DFT results

Crystal; Case; Method; Remark; Impurity segregation energy with respect to a substitutional lattice site in bulk CoSi2 (negative if bound) [eV]
P replacing Si at the Σ5 (310) symmetric tilt boundary about [001] in fluorite-structured CoSi2; substituted for the most compressed Si atom, one solute atom per 0.89 nm² of grain boundary; r2SCAN meta-GGA; not checked against measurements; -0.12